We ran optB88-vdW on platinum-site magnesium (Mg_Pt) in rhombohedral PtTe (platinum telluride) [No. 166] (with 7.14% magnesium) and found that its density of states within about 0.4 eV of the Fermi energy is 0.497 states/eV per atom.
We ran LDA on Ti5CN4 [I4/mmm] and found that its density of states within about 0.4 eV of the Fermi energy is 0.391 states/eV per atom.
When a neutral cobalt-on-yttrium antisite (Co_Y) in tetragonal Y₂RuCoSi₂ (yttrium ruthenium cobalt silicide) [No. 115] (24-atom simulation cell) is calculated with HSE06, the density of states within about 0.4 eV of the Fermi energy is 0.410 states/eV per atom, the spin polarization near EF is -6.47 %, the total spin moment ms of the cell is 3.719 μB and the max. atomic spin moment ms is 2.066 μB.
We ran SOGGA on a neutral Ti-on-Sn antisite (site 2 of 3) in TiSn3NbS10 [P3m1] (45-atom cell) and found that its density of states within about 0.4 eV of the Fermi energy is 0.253 states/eV per atom.